Computed values

optB88-vdW//r2SCAN+rVV10 gives the reaction MoOF3* + H2 → MoHF3(OH)* on amorphous HfO₂ at 6.7 OH per nm² with surface O-MoOF₃* formed via O-H* + MoOF₄ → O-MoOF₃* + HF (1.19 nm² supercell) (remark: not checked against measurements; one patch of a glass that a learned potential made; the precursor's own reaction is doubtful) an activation barrier (from the adsorbed state) of 2.00 eV, a transition-state energy (relative to the separated reactants) of 1.90 eV and a reaction energy (from the separated reactants to the adsorbed products) of 0.76 eV.
rev-vdW-DF2//r2SCAN+rVV10 gives the reaction O-H* + Ir(MeCp)(chd) → O-Ir(chd)* + MeCpH (Ir(MeCp)(chd) = (1,3-cyclohexadiene)(methylcyclopentadienyl)iridium) on methyl-terminated amorphous SiO₂ with residual OH (2.8 Si-CH₃ and 1.4 OH per nm²), a model of SiOCH (1.45 nm² supercell) (remark: r2SCAN+rVV10 missed its lab check on barriers; one patch of a glass that a learned potential made; the slab may have a lower form) an activation barrier (from the adsorbed state) of 1.47 eV and a transition-state energy (relative to the separated reactants) of 0.77 eV.